Calculated properties

orthorhombic VCaO3 | r²SCAN+U | density of states effective mass for electrons 1.3 mₑ | conduction band effective density of states N_c at room temperature 3.7e+19 per cm³ | spacing of the two lowest conduction bands in the spin channel of the CBM 0.61 eV | valence-band hole effective mass 4.9 mₑ | hole density-of-states effective mass 22 mₑ | effective DOS N_v (T = 300 K) 2.7e+21 per cm³
C30H48O [P1] | r²SCAN+rVV10 | density of states effective mass for electrons 7.1 mₑ | conduction band effective density of states N_c at room temperature 4.7e+20 per cm³ | energy distance from the lowest conduction band to the next 0.84 eV | valence-band hole effective mass 9.4 mₑ | hole density-of-states effective mass 6.8 mₑ | effective DOS N_v (T = 300 K) 4.4e+20 per cm³
C5H7N3O2S [P2_1/c] | r²SCAN+rVV10 | density of states effective mass for electrons 6.1 mₑ | conduction band effective density of states N_c at room temperature 3.8e+20 per cm³ | energy distance from the lowest conduction band to the next 0.00 eV | valence-band hole effective mass 6.3 mₑ | hole density-of-states effective mass 4.6 mₑ | effective DOS N_v (T = 300 K) 2.5e+20 per cm³
LiSiBO4 [I-4] | r²SCAN | density of states effective mass for electrons 0.57 mₑ | conduction band effective density of states N_c at room temperature 1.1e+19 per cm³ | energy distance from the lowest conduction band to the next 1.50 eV | valence-band hole effective mass 3.0 mₑ | hole density-of-states effective mass 7.8 mₑ | effective DOS N_v (T = 300 K) 5.5e+20 per cm³
CuRb2Br2Cl4 [I4/mmm] | r²SCAN+rVV10 | density of states effective mass for electrons 1.4 mₑ | conduction band effective density of states N_c at room temperature 4.3e+19 per cm³ | spacing of the two lowest conduction bands in the spin channel of the CBM 0.04 eV | valence-band hole effective mass 1.6 mₑ | hole density-of-states effective mass 4.6 mₑ | effective DOS N_v (T = 300 K) 2.5e+20 per cm³
C3H3LiMnO6 [P2_13] | r²SCAN+U+rVV10 | density of states effective mass for electrons 20 mₑ | conduction band effective density of states N_c at room temperature 2.2e+21 per cm³ | spacing of the two lowest conduction bands in the spin channel of the CBM 0.00 eV | valence-band hole effective mass 32 mₑ | hole density-of-states effective mass 17 mₑ | effective DOS N_v (T = 300 K) 1.7e+21 per cm³
PdCo2KCl8 [P-1] | r²SCAN+U+rVV10 | density of states effective mass for electrons 5.8 mₑ | conduction band effective density of states N_c at room temperature 3.5e+20 per cm³ | spacing of the two lowest conduction bands in the spin channel of the CBM 2.18 eV | energy separation to the opposite-spin conduction band minimum 0.30 eV | valence-band hole effective mass 2.7 mₑ | hole density-of-states effective mass 1.7 mₑ
C4H14F5InN2 [Ibam] | r²SCAN+rVV10 | density of states effective mass for electrons 1.6 mₑ | conduction band effective density of states N_c at room temperature 4.9e+19 per cm³ | energy distance from the lowest conduction band to the next 1.41 eV | valence-band hole effective mass 9.9 mₑ | hole density-of-states effective mass 13 mₑ | effective DOS N_v (T = 300 K) 1.2e+21 per cm³